1. perovskite BaTiO3 with 1 Zn for Ti and 1 O vacancy in 8 formula units, lowest arrangement found, stress-free, space group Cm, pseudocubic axes a ≤ b ≤ c: PBEsol (remark: the same calculation in r2SCAN+rVV10 missed its lab check; the cell is polar, so this may be a frozen ferroelectric's response) soft-mode frequency along the a axis 123 1/cm, soft-mode frequency (E ∥ b) 123 1/cm, frequency of the c-polarised soft phonon 149 1/cm, fractional soft-mode contribution to ε_ion along a 0.15, soft-mode fraction of the ionic dielectric constant along b 0.15, soft-mode dielectric strength normalised to the sum over all polar phonons (E ∥ c) 0.16